Simulation summary

DFT-PBEsol predicts that Au₂La₃Pb₄ (C2/m) has a lowest optical phonon at the zone centre (negative if imaginary) of 27.18 cm⁻¹.
DFT (r2SCAN) predicts that TiBiO3 (Pm-3m) has a lowest optical phonon at the zone centre (negative if imaginary) of -93.28 cm⁻¹.
PBEsol+DMFT predicts that Hg₃MnSe₄ (P4̄3m) (+0.5% (111) biaxial strain) has a largest lasting moment of a d shell in the paramagnet of 4.496 μB and a largest instantaneous moment of a d shell of 4.540 μB.
DFT-PBEsol predicts that InTlF6 (R-3) has a bulk modulus of 17 GPa.
DFT-PBEsol predicts that Ag₂Cu₂Rh₃ (Cmcm) has a volume of 13.9 Å³/atom.
PET-OMAD-S (machine-learned potential) predicts that Hg₅Se₄Te (P3m1) (uniaxial strain ε = -1.5% along [0001]) has a volume of 29.8 Å³/atom.
SevenNet-l3i5 (machine-learned potential) gives Cl₄GaLi (I4̄) (at 2 GPa) a volume of 24.0 Å³/atom.
DFT-PBEsol predicts that RbKTe5 (Cm) has a mean distance from the Te site to its first shell of neighbours of 2.975 Å.